| Formula | Symmetry | System | Functional | Remark | Result |
|---|---|---|---|---|---|
| wurtzite zinc(II) oxide | No. 186 | complex of Cu at the Zn position and a Zn vacancy, net spin 2 μB at charge -1 and 1 μB at charge -2, in a metastable form at charge -1 | HISS + one-dimensional multiphonon theory with HSE06 coupling | from an extrapolated curve; such values missed their lab check badly, and real capture can be far faster | hole capture cross section by direct multiphonon emission at room temperature for the defect in charge state -2 4e-15 cm² |
| AlI3 adsorbed on Al/Ni-terminated NiAl(110) precovered with 1.2 iPr-dad per nm² | - | 1.64 nm² cell, iPr-dad: 1,4-diisopropyl-1,4-diazabutadiene | r²SCAN+rVV10//rev-vdW-DF2 | the same calculation in rev-vdW-DF2 missed its lab check on clean surfaces; an adsorbed state may be short-lived | adsorbate binding energy (negative = attractive) -2.50 eV |
| uncovered (111) face of palladium | - | O atom (bonded to C; O-C 1.17 Å; one of 2 alike) of intact adsorbed Mo(CO)6, coverage 0.95 per nm² | r²SCAN ΔSCF on r²SCAN+rVV10 geometries | not checked against measurements; at best metastable, as a reacted form is lower | O 1s XPS chemical shift (work function of the adsorbate-free surface added) from O bound to C in gas-phase molybdenum hexacarbonyl -3.19 eV; initial-state part of the O 1s shift (relative to O bonded to C in gaseous hexacarbonylmolybdenum, after adding the adsorbate-free surface's work function) -0.60 eV; final-state (screening) part of the O 1s shift (relative to O bonded to C in gaseous hexacarbonylmolybdenum, after adding the adsorbate-free surface's work function) -2.59 eV |
| cyclo[CH2CH2CH2CH2CH2CH2](ads) → cyclo[CH2CH2CH2CH2CH2CH](ads) + H(ads) on Si/Ti-terminated TiSi2(131) (C54 structure, axes a < b < c) | - | - | rev-vdW-DF2 | - | breaking C-H bond distance at the TS 1.85 angstrom; ν‡ (magnitude of the imaginary frequency, fixed slab) 144 cm-1; Q_ads^TS (Bader, net) -0.75 e; ZPVE correction to the forward barrier height -0.20 eV |